| Crystal | Case | Functional | Remark | ΔE‡ (from the adsorbed state) [eV] | ΔE_TS with reactants at infinite separation as reference [eV] |
|---|---|---|---|---|---|
| hydroxylated α-cristobalite SiO₂(101) with 4.9 single silanols per nm² | reaction O-Zr(NMe2)3* + NH3 → O-Zr(NH2)(NMe2)2* + HNMe2 (co-reactant's ligand exchange; following O-H* + Zr(NMe2)4 → O-Zr(NMe2)3* + HNMe2; the grafted Zr is bonded to one O and one OH of the surface), 1.63 nm² simulation cell | ωB97M-V//r2SCAN+rVV10 | r2SCAN+rVV10 missed its lab check on barriers; a barrierless path may exist; a lower path may exist | 1.20 | 0.43 |